{"compound": "anatase-phase TiO2 with 1 B substituted for Ti and 1 H inserted interstitially in a cell of 8 formula units", "system": "most stable arrangement identified, P1 cell fully relaxed at 0 GPa, ideal anatase axis convention with a ≤ b", "method": "PBEsol on r2SCAN+rVV10 geometries", "remark": "not checked against measurements", "mean Born effective charge of O along a [e]": -2.85, "mean Born effective charge of O along b [e]": -2.98, "mean Born effective charge of O along c [e]": -2.53, "mean Born effective charge of H along a [e]": 0.94, "mean Born effective charge of H along b [e]": 0.97, "mean Born effective charge of H along c [e]": 0.54}
{"compound": "rock-salt-structured MgO with Mg-site Be substitution (6 in 16 f.u.)", "system": "stress-free P1 structure, one SQS configuration, axes of the pseudocubic cell with a ≤ b ≤ c", "method": "PBEsol on r2SCAN+rVV10 geometries", "remark": "not checked against measurements; the rock-salt cell is probably only metastable; the rock-salt cell is far from its ideal form", "mean Born effective charge of O along a [e]": -1.87, "mean Born effective charge of O along b [e]": -1.92, "mean Born effective charge of O along c [e]": -1.86}
{"compound": "rutile TiO2 with 2 Al for Ti and 1 O vacancy in 8 formula units", "system": "lowest arrangement found, (110) film clamped to the lattice of RuO2, space group Cm, the ideal rutile cell's axes a ≤ b", "method": "PBEsol on r2SCAN+rVV10 geometries", "remark": "not checked against measurements", "mean Born effective charge of O along a [e]": -2.58, "mean Born effective charge of O along b [e]": -2.58, "mean Born effective charge of O along c [e]": -2.88}
{"compound": "(001)-oriented TiO2/HfO2 superlattice in the rutile structure", "system": "period: 5 + 1 cation planes, stress: 0, space group: C2/m, axes: ideal rutile, a ≤ b", "method": "PBEsol on r2SCAN+rVV10 geometries", "remark": "not checked against measurements; the rutile cell can't hold a distortion that may lower it", "mean Born effective charge of O along a [e]": -3.00, "mean Born effective charge of O along b [e]": -3.00, "mean Born effective charge of O along c [e]": -3.63}
{"compound": "anatase TiO2 co-doped with 1 Y on Ti and 1 F on O sites per 16 formula units", "system": "minimum-energy configuration among those sampled, fully optimized, Pm symmetry, axes as in undistorted anatase, ordered a ≤ b", "method": "PBEsol on r2SCAN+rVV10 geometries", "remark": "not checked against measurements", "mean Born effective charge of O along a [e]": -3.05, "mean Born effective charge of O along b [e]": -3.22, "mean Born effective charge of O along c [e]": -2.81, "mean Born effective charge of F along a [e]": -3.49, "mean Born effective charge of F along b [e]": -0.88, "mean Born effective charge of F along c [e]": -0.94}
{"compound": "perovskite polymorph of CaHfO3", "system": "(001) epilayer with -3% biaxial strain, sp. gr. P21/m, pseudocubic a ≤ b", "method": "PBEsol on r2SCAN+rVV10 geometries", "remark": "not checked against measurements", "mean Born effective charge of O along a [e]": -2.71, "mean Born effective charge of O along b [e]": -2.63, "mean Born effective charge of O along c [e]": -2.67}
{"compound": "perovskite polymorph of LaAlO3", "system": "(001) film at +1% biaxial strain, space group Imma, pseudocubic axes a ≤ b", "method": "PBEsol on r2SCAN+rVV10 geometries", "remark": "not checked against measurements", "mean Born effective charge of O along a [e]": -2.47, "mean Born effective charge of O along b [e]": -2.47, "mean Born effective charge of O along c [e]": -2.42}
{"compound": "Al-doped rutile TiO2 with 1 Al replacing Ti and 1 interstitial H per 8 formula units", "system": "most stable configuration found, (101)-oriented film pseudomorphic on MoO2, P1 symmetry, axes of the ideal rutile cell", "method": "PBEsol on r2SCAN+rVV10 geometries", "remark": "not checked against measurements; for one orientation of the dopants", "mean Born effective charge of O along a [e]": -2.48, "mean Born effective charge of O along b [e]": -2.53, "mean Born effective charge of O along c [e]": -3.25, "mean Born effective charge of H along a [e]": 0.62, "mean Born effective charge of H along b [e]": 0.58, "mean Born effective charge of H along c [e]": 0.48}
{"compound": "B-doped anatase TiO2 with 2 B substituting for Ti and 1 oxygen vacancy per 12 formula units", "system": "most stable arrangement identified, P1 cell fully relaxed at 0 GPa, ideal anatase axis convention with a ≤ b", "method": "PBEsol on r2SCAN+rVV10 geometries", "remark": "not checked against measurements", "mean Born effective charge of O along a [e]": -2.87, "mean Born effective charge of O along b [e]": -2.81, "mean Born effective charge of O along c [e]": -2.56}
{"compound": "perovskite-phase SrTiO3 with 1 magnesium and 2 tantalum co-substituted for titanium in every 4 formula units", "system": "lowest-energy configuration found, zero stress, space group P-1, pseudocubic axes with a ≤ b ≤ c", "method": "PBEsol on r2SCAN+rVV10 geometries", "remark": "not checked against measurements; its symmetry isn't settled", "mean Born effective charge of O along a [e]": -2.77, "mean Born effective charge of O along b [e]": -2.76, "mean Born effective charge of O along c [e]": -2.83}
{"compound": "In-doped rutile TiO2 with 2 In replacing Ti and 2 interstitial H per 8 formula units", "system": "lowest arrangement found, stress-free, space group Ima2, the ideal rutile cell's axes a ≤ b", "method": "PBEsol on r2SCAN+rVV10 geometries", "remark": "not checked against measurements", "mean Born effective charge of O along a [e]": -2.66, "mean Born effective charge of O along b [e]": -2.66, "mean Born effective charge of O along c [e]": -2.92, "mean Born effective charge of H along a [e]": 0.54, "mean Born effective charge of H along b [e]": 0.54, "mean Born effective charge of H along c [e]": 0.41}
{"compound": "rutile cell of 8 TiO2 formula units with substitution of 1 Al for Ti and 1 F for O", "system": "(001) film, biaxial strain ε = +2%, minimum-energy configuration among those sampled, Cm space group, ideal rutile coordinates with a ≤ b", "method": "PBEsol on r2SCAN+rVV10 geometries", "remark": "not checked against measurements", "mean Born effective charge of O along a [e]": -2.70, "mean Born effective charge of O along b [e]": -2.70, "mean Born effective charge of O along c [e]": -3.36, "mean Born effective charge of F along a [e]": -1.49, "mean Born effective charge of F along b [e]": -1.49, "mean Born effective charge of F along c [e]": -1.71}